Calculated properties

According to PBE, Ta₂NbMoCo₈ intermetallic [P3m1] (+1.6% biaxial strain in the (0001) plane) has a strain normal to the (0001) plane of -1.190 %.
At the PBE+D3(BJ) level, ordered VS₁.₅Se₀.₅ [P6̄m2] (+1.5% biaxial strain in the (0001) plane) shows a strain normal to the (0001) plane of -0.697 %.
At the rev-vdW-DF2 level, H₂NiO₂ [P3̄m1] (+0.75% biaxial strain in the (0001) plane) shows a strain normal to the (0001) plane of -0.627 %.
At the rVV10 level, PbSi₂CGe₂ [P3m1] (-1.6% biaxial strain in the (0001) plane) shows a strain normal to the (0001) plane of 0.948 %.
At the PBEsol level, the cobalt nickel silicide Co₃NiSi₄ [R3] (-1% biaxial strain in the (0001) plane) shows a strain normal to the (0001) plane of 0.799 %.
At the PBE level, ordered Ta₀.₅Nb₀.₅N [P6̄] (-0.8% biaxial strain in the (0001) plane) shows a strain normal to the (0001) plane of 0.412 %.
At the PBE level, Ta4WVC6 [P3m1] (-1.2% biaxial strain in the (0001) plane) shows a strain normal to the (0001) plane of 0.929 %.
According to PBEsol, ordered In₀.₅Al₀.₅Sb [P3m1] (-1% biaxial strain in the (0001) plane) has a strain normal to the (0001) plane of 0.524 %.
At the r2SCAN+D3(BJ) level, ordered SnS₀.₆Se₁.₄ [P3m1] (-1.5% biaxial strain in the (0001) plane) shows a strain normal to the (0001) plane of 1.222 %.
According to PBE, bromellite (beryllia) (+2.4% biaxial strain in the (0001) plane) has a strain normal to the (0001) plane of -0.885 %.
According to PBEsol, Co₃Pd intermetallic [R3̄m] (-2% biaxial strain in the (0001) plane) has a strain normal to the (0001) plane of 1.283 %.
According to PBE, Au3In2 [P-3m1] (-1.2% biaxial strain in the (0001) plane) has a strain normal to the (0001) plane of 1.023 %.
At the PBEsol level, GaAlN2 [P3m1] (+1.5% biaxial strain in the (0001) plane) shows a strain normal to the (0001) plane of -0.795 %.
According to PBEsol, the bismuth antimonide Bi₃Sb₅ [R3m] (+0.75% biaxial strain in the (0001) plane) has a strain normal to the (0001) plane of -0.796 %.
At the PBE+D3(BJ) level, LiYPCl [R3m] (+1.5% biaxial strain in the (0001) plane) shows a strain normal to the (0001) plane of -0.986 %.
At the PBE level, In2AlN3 [P3m1] (+1% biaxial strain in the (0001) plane) shows a strain normal to the (0001) plane of -0.627 %.
At the PBE+D3(BJ) level, ordered GaTe₀.₂₅Se₀.₇₅ [P3m1] (+0.5% biaxial strain in the (0001) plane) shows a strain normal to the (0001) plane of -0.354 %.
According to PBE+D3(BJ), molybdenum sulfide selenide [P6̄m2] (+0.75% biaxial strain in the (0001) plane) has a strain normal to the (0001) plane of -0.272 %.
According to PBEsol, CaZrPd4Bi2 [R-3m] (+1.5% biaxial strain in the (0001) plane) has a strain normal to the (0001) plane of -1.513 %.
According to PBE+D3(BJ), ordered In₀.₅Ga₀.₅S₀.₅Se₀.₅ [P3m1] (+3% biaxial strain in the (0001) plane) has a strain normal to the (0001) plane of -1.857 %.
At the rev-vdW-DF2 level, MoSeTe [P-6m2] (+1.2% biaxial strain in the (0001) plane) shows a strain normal to the (0001) plane of -0.606 %.
According to LDA, HfNb₂CN₂ [P3m1] (-1.5% biaxial strain in the (0001) plane) has a strain normal to the (0001) plane of 1.691 %.
According to PBE+D3(BJ), ordered In₀.₇₅Ga₀.₂₅Se₀.₅S₀.₅ [P3m1] (+3% biaxial strain in the (0001) plane) has a strain normal to the (0001) plane of -2.627 %.
At the PBE level, In₂NAs [R3m] (-1% biaxial strain in the (0001) plane) shows a strain normal to the (0001) plane of 0.620 %.